{"compound": "zirconium aluminum silicide ZrAl2Si", "space_group": "No. 139", "system": "(100) face, 9.6 Å film", "method": "vdW-DF-C09", "remark": "doubtful: it includes the strain energy of another functional's geometry", "specific surface energy [J m⁻²]": 1.91}
{"compound": "La-Ag-Sn compound La2AgSn2", "space_group": "No. 127", "system": "(100) face, 7.6 Å film", "method": "r2SCAN", "specific surface energy [J m⁻²]": 0.91}